| formula | functional | remark | Gibbs adsorption energy within the harmonic approximation at 200 °C and 10 Pa [eV] | Gibbs adsorption energy within the harmonic approximation at 300 °C and 10 Pa [eV] | Gibbs adsorption energy within the harmonic approximation at 400 °C and 10 Pa [eV] |
|---|---|---|---|---|---|
| CH$_3$NCCH$_2$ on Al-terminated Ni$_2$Al$_3$(10$\bar{1}$1) | r²SCAN+rVV10//rev-vdW-DF2 | the same calculation in rev-vdW-DF2 missed its lab check on binding energies | -1.93 | -1.63 | -1.33 |